Computed values

Task: estimate the HISS result for an N dangling bond (backed by three Ga) with Se in place of the N near the interface of SiO2 on the polar faces of GaN (1.0 Å into the GaN from interface 2, the N face, (000-1), of GaN against SiO2) (remark: one site in one model; not checked against measurements).
Answer: passivation reaction energy (negative if exothermic) exchanging atoms with trigonal Se and N2 molecules (Fermi level at mid-gap of GaN) -0.99 eV

Task: estimate the HSE06 result for an Se-for-N substitution at a dangling-bond N back-bonded to two Si, near the Si3N4/GaN interface on the polar faces (2.5 Å inside the a-Si3N4 layer, measured from interface 2 with the N-face (000-1) of GaN) (remark: one site in one model; not checked against measurements).
Answer: passivation reaction energy (negative if exothermic) exchanging atoms with trigonal Se and N2 molecules (Fermi level at mid-gap of GaN) -0.87 eV